Calculated properties

When Al2PAs (R3m) is calculated with r²SCAN, the formation energy per atom is -0.7 eV/atom.

We ran HSE06 on MgSeO4 (Cmcm) and found that its calculated energy gap is 5.2 eV.

When ZnSiO3 (Cm) (uniaxial strain ε = -1% along [001]) is calculated with PBEsol, the electron effective mass is 0.31 m_0.

When B2 CoGa (Pm-3m) is calculated with r²SCAN, the cell length a is 2.844 Å, the ρ_calc is 9.289 g/cm3, the average nearest-neighbor distance is 2.463 Å, the shortest Co–X distance (X in the first shell) is 2.463 Å and the first-shell Co bond distance (max.) is 2.463 Å. Measurements on CoGa (Pm-3m) find a = 2.87 Å (CsCl (B2) type).

We ran PET-MAD-S 1.6 (machine-learned potential) on an isolated sheet of C (uniaxial Δa/a0 = +3%, with a the shortest lattice vector) and found that its lowest optical phonon frequency at Γ (imaginary shown as negative) is 816.2 cm⁻¹.

We ran SevenNet-l3i5 (machine-learned potential) on FeCoPt2B4 (Pm) (remark: doubtful: it relaxed to a cell whose proportions differ from the given one's by over 8%) and found that its lowest optical phonon frequency at Γ (imaginary shown as negative) is 61.05 cm⁻¹.

When Ta2VSi6 (C222) is calculated with PBE, the cell volume per atom is 14 Å^3/atom.

We ran optB88-vdW on GaSc3N4 (P4/mmm) and found that its calculated energy gap is 0.4 eV.